DFT results

LaTi2BiO6 (R32) (+0.8% biaxial strain in the (0001) plane) was studied in LDA, where its density of states within about 0.2 eV of the Fermi level equals 0.393 states/eV per atom.

A sheet of manganese diiodide (MnI2) (+1% uniaxial strain along a shortest lattice vector) was studied in PBEsol, where its transverse strain in the plane equals -0.293 %.